Calculated properties

CsIn4As3S2 in P-4m2 | r²SCAN+rVV10 | density: 5.08 g/cm³ | energy above competing phases: 40 meV/atom | cohesive energy: 3.33 eV/atom
trigonal GdAl₃₄BN₃₆ in P3m1 | r²SCAN | density: 3.48 g/cm³ | energy above competing phases: 73 meV/atom | cohesive energy: 5.79 eV/atom
cubic Ba₂Ti₂Si₃O₁₂ in P2₁3 | HSE06 | computed least direct gap: 4.83 eV | computed band gap with spin-orbit coupling: 4.81 eV | density: 4.31 g/cm³ | energy above competing phases: 39 meV/atom
Cd2In2Te5 in P21 | r²SCAN+rVV10 | volume: 35.0 Å³/atom
monoclinic Bi₃SbS₆ in Pm | r²SCAN | volume: 26.5 Å³/atom
hexagonal TiInB (titanium indium boride) in P6̄m2, (0001) surface plane | BEEF-vdW, on RPBE's structures | adsorption energy of CO by BEEF-vdW: -0.07 eV
Tm6Ni12Zn4C in Im-3m, no spin | r²SCAN | formation energy: -0.50 eV/atom
hexagonal V₅Ge₃ (vanadium germanide) in P6₃/mcm, (101̄2) surface plane | r²SCAN | surface energy: 1.71 J/m2